Formula  Space group  System  Functional  Remark  Result  lab value
Mg4MnTe5  I-4, tetragonal  at 300 K  r2SCAN+rVV10  -  a-axis lattice thermal conductivity of a single 100 nm grain 4.4 W/m-K; lattice thermal conductivity along the b axis within a single 100 nm grain 4.4 W/m-K; c-axis lattice thermal conductivity of a single 100 nm grain 4.3 W/m-K  -
orthorhombic AgGaS2  -  -  r²SCAN  -  ε_inf 6.13; ε_ion 2.76; RI 2.48; refractive index anisotropy (Δn) 0.053; sub-bandgap reflectance 0.180; electronic polarizability 13.0 Å³ per formula unit  AgGaS2 (I-42d): size of the birefringence = 0.053 (single crystal, negative uniaxial); AgGaS2 (chalcopyrite, I-42d): electronic permittivity = 5.7, refractive index = 2.32
C5H4MgN2O5  P21, monoclinic  -  r2SCAN+rVV10 and r2SCAN  signs depend on the cell's orientation  piezoelectric coefficient e34 -0.01 C/m2; piezoelectric coefficient e36 -0.02 C/m2  -
monoclinic Cr3S4  -  -  r²SCAN  -  nearest-neighbour Cr–S distance 2.37 Å  -
Sr2AlNbO6  Fm-3m, cubic  -  r²SCAN  -  position of the strongest Raman peak 849 1/cm; percent area of the most intense Raman band 51; scattering efficiency of the most intense Raman band 290 ×10⁻⁹ per cm per sr; total Raman scattering efficiency S 570 ×10⁻⁹ per cm per sr; isotropic average of the electronic dielectric tensor 4.24  -
In6S7  P21/m, monoclinic  electrons as charge carriers  r2SCAN + SOC  The undoped crystal's own electrons and holes change the coefficient by 10 μV/K or more up to 10¹⁸ per cm³ at 600 K and up to 10¹⁹ at 900 K, and the second set's often at heavier doping and lower temperature too. Those values hang on the gap, and on giving electrons and holes the same relaxation time. r2SCAN usually makes a gap too narrow. HSE06 gives these bands a gap of 0.81 eV  Seebeck coefficient at 600 K and a carrier concentration of 1e+18 cm⁻³ -434 μV K⁻¹; Seebeck coefficient at 600 K and a carrier concentration of 1e+19 cm⁻³ -348 μV K⁻¹; Seebeck coefficient at 600 K and a carrier concentration of 1e+20 cm⁻³ -181 μV K⁻¹; Seebeck coefficient at 600 K and a carrier concentration of 1e+21 cm⁻³ -57 μV K⁻¹  -
Nb2Co2InSb  I-42d, tetragonal  -  r²SCAN  -  max. thickness-shear k² 9.8 %; largest effective transverse piezoelectric coefficient of a clamped film 2.02 C/m2; maximum piezoelectric energy-harvesting figure of merit (FOM) 12.4 GPa  -
Al2TiBr8  Pnnm  at 300 K  r2SCAN+U+rVV10  -  50% quantile of the κL-weighted phonon frequency distribution for a 100 nm grain size 30 1/cm; 90% quantile of the κL-weighted phonon frequency distribution for a 100 nm grain size 114 1/cm  -